Computed values

ordered In₀.₅Al₀.₅Te (C2/m) by GAM (remark: doubtful: it relaxed to a cell whose proportions differ from the given one's by over 8%) -> volume per atom 31.6 Å3/atom
Mg3Hf5ZrN3 (Cm) by HISS -> volume per atom 17.2 Å3/atom
Ge₅C (P2₁), [010] axis strained uniaxially by +4.5% by HISS (remark: doubtful: it relaxed to a cell whose proportions differ from the given one's by over 8%) -> volume per atom 17.4 Å3/atom
Ti₂Ge₅C₇ (R3m) by PET-OMat-S (machine-learned potential) -> volume per atom 12.6 Å3/atom